HSE12s predicts that rhombohedral Na$_{12}$P$_{4}$SbSe$_{15}$ [R3m] has a calculated widest DOS gap near the Fermi level E$_{F}$ of 0.947 eV, a calculated ε(lowest unoccupied) − ε(highest occupied) of 0.000 eV and a largest local spin magnetic moment μ$_{spin}$ of 0.301 Bohr magnetons.
HSE06 gives the point defect Bi_Se (site 2 of 2) in Pb3SSeTe [P3m1] (substituted fraction x = 1/6) a calculated widest DOS gap near the Fermi level E$_{F}$ of 0.565 eV and a calculated ε(lowest unoccupied) − ε(highest occupied) of 0.000 eV.
DD-RSH-CAM predicts that Ti substituting for Fe in FeSO4F [C2/c] (1 in 4) (remark: not the ground state) has a calculated widest DOS gap near the Fermi level E$_{F}$ of 2.713 eV, a total spin moment m$_{s}$ of the cell of 14 Bohr magnetons and a largest local spin magnetic moment μ$_{spin}$ of 4.535 Bohr magnetons.
HSEsol predicts that Pb8S4SeTe3 [P-1] has a calculated widest DOS gap near the Fermi level E$_{F}$ of 0.891 eV and a calculated ε(lowest unoccupied) − ε(highest occupied) of 0.891 eV.